First-principles data

Crystal & Case & Theory & Remark & Result \\
\hline
bcc W(110)/Ti-terminated rocksalt TiN(111)/bcc W(110) heterostructure with a TiN thickness of 7 atomic planes & listed from the bottom up, matched at 10:9:10 surface cells, strained by up to 1.3%, close-packed rows parallel & PBEsol+SOC + Landauer transport & the same calculation in r2SCAN missed its lab check on sharp joins of pure metals; an idealized interface & RA 3.42 fΩ m²; mean electron reflection probability 72.0 %; Landauer conductance divided by cross-sectional area 0.2102 ×10¹⁵ S/m² \\
the Σ3 (22-1)/(001)[1-10] asymmetric tilt grain boundary in fcc Ag & - & PBEsol + Landauer transport & the same calculation in r2SCAN missed its lab check & RA 0.134 fΩ m²; mean electron reflection probability for incidence from the (22$\bar{1}$) grain 11.7 %; mean electron reflection probability for incidence from the (001) grain 9.10 %; Landauer conductance divided by cross-sectional area 0.7747 ×10¹⁵ S/m² \\